Calculated properties

We ran DFT (r2SCAN) on an O atom (bonded to 2 In and 2 Zn; 3.56 Å from the defect) at interstitial H (charge -1; as a hydroxyl; nearest metals Ga at 2.5 Å, In at 2.7 Å, Zn at 3.0 Å, In at 3.4 Å and In at 3.5 Å) in a-InGaZnO4 obtained at a quenching rate of 270 K ps⁻¹ (remark: not checked against measurements; a learned potential made the glass; it may ionize in a larger cell; metals trap two of the electrons, and in HSE06 such forms are almost never as stable as charge +1; without the cell's charged background, about 0.2 eV higher per unit of positive charge; with the core hole its sign may differ) and found that its initial-state O 1s binding energy relative to the average for oxygen in the defect-free film is -0.19 eV and its O 1s binding energy shift without final-state effects, relative to the same atom in the absence of the defect is -0.48 eV.